DFT results

## bare Si(100), with buckled dimers (p(2×2)), band of the rock of CH3 bonded to Si (mixed with the antisymmetric Si-C stretch of CH3 bonded to Si; the 2nd highest in wavenumber of 3 such; 2 modes per cell) at the reacting site after the step SiMe3Cl → SiMe3* + Cl*, 1.2 nm² cell
r2SCAN+rVV10 results
remark: the product may have lower forms
intensity-weighted ⟨ν̃_harm⟩: 739 cm^-1

## α-quartz SiO2, boron interstitial (B_i), charge +1, C1 symmetry, local vibrational mode: the 2nd highest of 3
HSE06 at r2SCAN's lattice results
remark: its lab check passed, but had no case like this; the structure may be metastable in r2SCAN
harmonic vibrational wavenumber: 1358 cm^-1